At the LAK level, Nb3Rh (space group Pm-3n) shows a mean density of states in a window of roughly ±0.4 eV centred on E_F of 0.780 states/eV per atom. According to r2SCAN meta-GGA, triclinic WZr4 (space group P-1) has a mean density of states in a window of roughly ±0.4 eV centred on E_F of 1.184 states/eV per atom. According to r2SCAN+SOC, monoclinic SnAuAgPd3 (space group Pm) has a mean density of states in a window of roughly ±0.4 eV centred on E_F of 0.298 states/eV per atom and an energy of mixing ΔE_mix (reference states: Pd3Ag2Sn and Pd3Au2Sn, both in space group Cmmm) of -6.097 meV atom⁻¹. According to DFT (PBEsol), monoclinic Ge5Sn3C6 (space group Cm) has a mean density of states in a window of roughly ±0.4 eV centred on E_F of 0.214 states/eV per atom. At the r2SCAN meta-GGA level, Ba2CaSr3F6 (space group C2/m) shows a mean density of states in a window of roughly ±0.4 eV centred on E_F of 0.378 states/eV per atom, a maximum phonon frequency at Γ (simulation cell) of 308.9 cm⁻¹ and an energy of mixing ΔE_mix (reference states: BaSrF2 and CaSrF2, both in space group R-3m) of 3.698 meV atom⁻¹. At the r2SCAN+D3(BJ) level, monoclinic TiSnTe4 (space group P2/m) shows a mean density of states in a window of roughly ±0.4 eV centred on E_F of 0.484 states/eV per atom and a maximum phonon frequency at Γ (simulation cell) of 240.3 cm⁻¹. According to optB86b-vdW, tetragonal Ni2La2Ca4SrBa (space group I4/mmm) has a mean density of states in a window of roughly ±0.4 eV centred on E_F of 0.949 states/eV per atom and an energy of mixing ΔE_mix (reference states: SrCa2LaNi and BaCa2LaNi, both in space group P4/mmm) of -0.675 meV atom⁻¹. According to r2SCAN meta-GGA, Cr4Pd (space group Fmmm) has a mean density of states in a window of roughly ±0.4 eV centred on E_F of 0.900 states/eV per atom.